Simulation summary

With r2SCAN meta-GGA, we obtain for tetragonal ordered Hf₀.₅Ti₂.₅Sn₂ (P4/m) an a-axis length of 7.397 Å, a lattice parameter c of 3.613 Å, a crystal density of 7.498 g/cm3, a mean NN distance of 2.773 Å, a smallest first-neighbour distance of tin of 2.750 Å and a maximum distance from Sn to its first-shell neighbors of 2.916 Å.

With r2SCAN meta-GGA, we obtain for cubic HfPdCuIn (F4̄3m) an a-axis length of 6.453 Å, a crystal density of 11.45 g/cm3 and a mean NN distance of 2.794 Å.

Calculations on NbMoCr3C2 (Cm) with HSEsol yield a calculated energy gap of 0.00 eV.

With r2SCAN meta-GGA, we obtain for Cs2LiCrH6 (P-3m1) (no spin) an a-axis length of 6.262 Å, a lattice parameter c of 4.934 Å, a crystal density of 3.279 g/cm3 and a mean NN distance of 2.037 Å.